Computed values

Within PET-MAD-S 1.6+D3(BJ) (machine-learned potential), In5P2Sb3 [R3m] (-2.25% biaxial strain in the (11-20) plane) is found to have an energy difference ΔE with respect to the unstrained lattice of 9.391 meV atom⁻¹ and a mean biaxial stress (tension positive) of -2.217 GPa.
Within PET-OMAD-S (machine-learned potential), Ge13Si3 [Cm] (-1% uniaxial deformation along [010]) is found to have an energy difference ΔE with respect to the unstrained lattice of 0.801 meV atom⁻¹ and a tension-positive uniaxial stress of -1.138 GPa.
Within LDA, Al2AsP [P-4m2] (-1.5% uniaxial deformation along [001]) is found to have an energy difference ΔE with respect to the unstrained lattice of 1.179 meV atom⁻¹ and a tension-positive uniaxial stress of -1.152 GPa.
A sheet of WSeTe (+4.5% biaxial strain in its plane) was studied in PBEsol, where its energy difference ΔE with respect to the unstrained lattice equals 49.67 meV atom⁻¹ and its average in-plane stress (tensile positive) equals 4.939 N/m.
BaSrCu2O4 [Amm2] (+0.8% uniaxial strain along [100]) was studied in MACE-MPA-0 (machine-learned potential), where its energy difference ΔE with respect to the unstrained lattice equals 0.449 meV atom⁻¹ and its tension-positive uniaxial stress equals 1.121 GPa.
Within SevenNet-l3i5 (machine-learned potential), B2 TiRu [Pm-3m] (uniaxially strained by +3% along [001], zero transverse strain) is found to have an energy difference ΔE with respect to the unstrained lattice of 13.73 meV atom⁻¹ and a tension-positive uniaxial stress of 9.700 GPa.
Ba2LaTaO6 [R-3] (+4.5% biaxial strain in the (0001) plane, other dimensions held) was studied in PET-OMAD-S (machine-learned potential), where its energy difference ΔE with respect to the unstrained lattice equals 50.88 meV atom⁻¹ and its mean biaxial stress (tension positive) equals 9.975 GPa.
Within PET-OMat-S (machine-learned potential), CdMnS2 [Cm] (-2.4% uniaxial deformation along [010]) is found to have an energy difference ΔE with respect to the unstrained lattice of 1.978 meV atom⁻¹ and a tension-positive uniaxial stress of -1.127 GPa.
Within PET-MAD-S 1.6+D3(BJ) (machine-learned potential), Ga3AlPAs3 [R3m] (under biaxial strain of +1% in the (0001) plane) is found to have an energy difference ΔE with respect to the unstrained lattice of 2.105 meV atom⁻¹ and a mean biaxial stress (tension positive) of 1.541 GPa.
Within PBEsol, an ultrathin sheet of GaTe (in-plane εxx = εyy = +2.4%) is found to have an energy difference ΔE with respect to the unstrained lattice of 8.710 meV atom⁻¹ and an average in-plane stress (tensile positive) of 1.631 N/m.
Within PET-OMat-S (machine-learned potential), Ti3Zn [Pmm2] (-1.5% biaxial strain in the (001) plane) is found to have an energy difference ΔE with respect to the unstrained lattice of 3.418 meV atom⁻¹ and a mean biaxial stress (tension positive) of -1.993 GPa.
wolframite-type ScTaO4 (under biaxial strain of -0.8% in the (100) plane) was studied in PBEsol, where its energy difference ΔE with respect to the unstrained lattice equals 1.158 meV atom⁻¹ and its mean biaxial stress (tension positive) equals -1.717 GPa.
Within PBE, BaPbHf2O6 [P4/mmm] (under biaxial strain of -1.6% in the (001) plane) is found to have an energy difference ΔE with respect to the unstrained lattice of 8.590 meV atom⁻¹ and a mean biaxial stress (tension positive) of -6.077 GPa.
An ultrathin sheet of MoSe2 (in-plane uniaxial ε = -1.2%, ⊥ shortest lattice translation) was studied in GFN1-xTB (tight binding), where its energy difference ΔE with respect to the unstrained lattice equals 1.113 meV atom⁻¹ and its uniaxial stress as force per unit width (positive for tension) equals -0.925 N/m.
Hg2SSe [Cm] (under biaxial strain of +2.4% in the (001) plane) was studied in r²SCAN+rVV10, where its energy difference ΔE with respect to the unstrained lattice equals 5.155 meV atom⁻¹ and its mean biaxial stress (tension positive) equals 1.275 GPa.
Within PET-OMat-S (machine-learned potential), an ultrathin sheet of Bi2Se2Te (in-plane εxx = εyy = -1.5%) is found to have an energy difference ΔE with respect to the unstrained lattice of 2.996 meV atom⁻¹ and an average in-plane stress (tensile positive) of -1.108 N/m.
Within PET-OMat-S (machine-learned potential), Pt8GeSi7 [Pm] (under biaxial strain of -1.5% in the (010) plane) is found to have an energy difference ΔE with respect to the unstrained lattice of 4.310 meV atom⁻¹ and a mean biaxial stress (tension positive) of -3.033 GPa.
Within Stillinger-Weber (force field), Cd3S2Se [P3m1] (-2% biaxial strain in the (10-10) plane) is found to have an energy difference ΔE with respect to the unstrained lattice of 8.221 meV atom⁻¹ and a mean biaxial stress (tension positive) of -2.615 GPa.
BaPbTi2O6 [P4/mmm] (-2.25% biaxial strain in (001), no Poisson relaxation) was studied in PBEsol, where its energy difference ΔE with respect to the unstrained lattice equals 18.85 meV atom⁻¹ and its mean biaxial stress (tension positive) equals -11.32 GPa.
InGaPAs [R3m] (under biaxial strain of -1% in the (0001) plane) was studied in r²SCAN+D3(BJ), where its energy difference ΔE with respect to the unstrained lattice equals 2.493 meV atom⁻¹ and its mean biaxial stress (tension positive) equals -1.557 GPa.
zinc-blende SiGe (sheared by +2.25% between the [110] and [001] axes) was studied in r²SCAN, where its energy difference ΔE with respect to the unstrained lattice equals 2.564 meV atom⁻¹ and its τ_shear equals 1.706 GPa.
Ge2N2O [Cmc21] (under biaxial strain of +1% in the (001) plane) was studied in PBEsol, where its energy difference ΔE with respect to the unstrained lattice equals 1.600 meV atom⁻¹ and its mean biaxial stress (tension positive) equals 1.960 GPa.
Within PBEsol, rutile SnO2 [P42/mnm] (-1.2% biaxial strain in the (110) plane) is found to have an energy difference ΔE with respect to the unstrained lattice of 5.789 meV atom⁻¹ and a mean biaxial stress (tension positive) of -6.539 GPa.
Within rigid-ion Morse (force field), BaCaTi2O6 [Imm2] (under biaxial strain of +2% in the (001) plane) (remark: doubtful) is found to have an energy difference ΔE with respect to the unstrained lattice of 10.27 meV atom⁻¹ and a mean biaxial stress (tension positive) of 6.559 GPa.
GeSi2N4 [P21/m] (-3% biaxial strain in the (001) plane, other dimensions held) was studied in PBEsol (remark: doubtful), where its energy difference ΔE with respect to the unstrained lattice equals 36.70 meV atom⁻¹.
Within PBEsol, In3AlAs4 [R3m] (-2.4% biaxial strain in (0001), no Poisson relaxation) is found to have an energy difference ΔE with respect to the unstrained lattice of 14.65 meV atom⁻¹ and a mean biaxial stress (tension positive) of -3.823 GPa.
Within PET-OMat-S (machine-learned potential), cubic LaAlO3 (+3% biaxial strain in (110), no Poisson relaxation) is found to have an energy difference ΔE with respect to the unstrained lattice of 27.14 meV atom⁻¹ and a mean biaxial stress (tension positive) of 12.21 GPa.
ZrWMo2N4 [P2/m] (+1.5% uniaxial deformation along [010]) was studied in PET-MAD-S 1.6 (machine-learned potential), where its energy difference ΔE with respect to the unstrained lattice equals 2.300 meV atom⁻¹ and its tension-positive uniaxial stress equals 4.777 GPa.
An ultrathin sheet of TiZr2S6 (in-plane uniaxial ε = -1.2%, ⊥ shortest lattice translation) was studied in PBEsol, where its energy difference ΔE with respect to the unstrained lattice equals 1.298 meV atom⁻¹ and its uniaxial stress as force per unit width (positive for tension) equals -0.943 N/m.
β-Si3N4 (+2% uniaxial deformation along [1-100]) was studied in PET-OMat-S (machine-learned potential), where its energy difference ΔE with respect to the unstrained lattice equals 4.142 meV atom⁻¹ and its tension-positive uniaxial stress equals 6.379 GPa.
Within GFN1-xTB (tight binding), SiGe3C4 [P-43m] (under biaxial strain of +1.5% in the (111) plane) is found to have an energy difference ΔE with respect to the unstrained lattice of 6.760 meV atom⁻¹ and a mean biaxial stress (tension positive) of 5.819 GPa.
calcite-type ZnCO3 (under biaxial strain of -2% in the (10-10) plane) was studied in PET-OMat-S (machine-learned potential), where its energy difference ΔE with respect to the unstrained lattice equals 5.196 meV atom⁻¹ and its mean biaxial stress (tension positive) equals -4.244 GPa.